First-principles data

At the MACE-MPA-0 (machine-learned potential) level, a neutral Ga-on-Ti antisite in Ti3Co2Ga3 (space group P31m) (24-atom cell, from the pure elements) shows an E_f of 1.04 eV. At the AM05 level, the neutral point defect Ga_N in InGaAl2N4 (space group I-42m) (40-atom simulation cell, with respect to the elemental phases) (remark: doubtful: it includes the strain energy of another functional's geometry) shows an E_f of 6.70 eV. According to BLYP, the neutral point defect Hg_S (next to 1 Hg and 3 Mg) in Mg2Hg2ZnS5 (space group Cm) (30-atom simulation cell, with respect to the elemental phases) has an E_f of 3.70 eV. At the HSE06 level, a neutral N-on-C antisite (next to 4 Hf and 2 Zr) in HfZrCN (space group P4mm) (48-atom cell, from the pure elements) (remark: doubtful: it includes the strain energy of another functional's geometry) shows an E_f of -1.64 eV. According to optB88-vdW, the neutral point defect V_Ta (next to 2 Mo and 6 W) in Ta6W5Mo (space group Immm) (24-atom simulation cell, with respect to the elemental phases) (remark: doubtful: it includes the strain energy of another functional's geometry) has an E_f of 4.71 eV. At the PET-OMAD-S (machine-learned potential) level, the neutral point defect As_In (site 2 of 4) in In7AsSb6 (space group I-4m2) (28-atom simulation cell, with respect to the elemental phases) shows an E_f of 1.09 eV. At the LDA level, a neutral P interstitial in Y2Ir5P2 (space group P4/mmm) (36-atom cell, from the pure elements) (remark: doubtful: it includes the strain energy of another functional's geometry) shows an E_f of 2.47 eV. According to r2SCAN-L, the neutral point defect v_V in VS (space group P-6m2) (in the sulfur-rich limit, using a cell of 36 atoms) (remark: doubtful: it includes the strain energy of another functional's geometry) has an E_f of -1.36 eV. At the r²SCAN level, the neutral point defect Ru_Mn in Mn2RuC6N6 (space group P-31m) (30-atom simulation cell, with respect to the elemental phases) shows an E_f of 3.34 eV. According to MACE-MPA-0 (machine-learned potential), the neutral point defect V_S (site 2 of 6) in ordered SnS1.5Te0.5 (space group P1) (24-atom simulation cell, with respect to the elemental phases) (remark: doubtful: it includes the strain energy of another functional's geometry) has an E_f of 1.29 eV. At the HSE06 level, the neutral point defect V_Ag (site 1 of 4) in Ag9Zn2Al (space group P4/mmm) (24-atom simulation cell, with respect to the elemental phases) (remark: doubtful: it includes the strain energy of another functional's geometry) shows an E_f of 0.62 eV. At the HSE06 level, a neutral W-on-Ta antisite in TaW2Mo3 (space group P4/mmm) (24-atom cell, from the pure elements) (remark: doubtful: it includes the strain energy of another functional's geometry) shows an E_f of 0.58 eV. At the PET-OMat-S (machine-learned potential) level, the neutral point defect V_Y (next to 4 Mg and 8 Y) in CaMgY2 (space group P4mm) (32-atom simulation cell, with respect to the elemental phases) shows an E_f of 1.85 eV. At the r2SCAN+SOC level, the neutral point defect Mg_Cu in MgCu2In (space group P6_3/mmc) (32-atom simulation cell, with respect to the elemental phases) (remark: doubtful: it includes the strain energy of another functional's geometry) shows an E_f of 0.43 eV. According to PBEsol, the neutral point defect V_Ta (14-fold site) in Ta3Ni2 (space group I4/mmm) (in the tantalum-rich limit, using a cell of 25 atoms) has an E_f of 3.08 eV. According to LDA, the neutral point defect Al_Ga (site 3 of 4) in Ga4Al4P7As (space group R3m) (48-atom simulation cell, with respect to the elemental phases) (remark: doubtful: it includes the strain energy of another functional's geometry) has an E_f of -0.43 eV.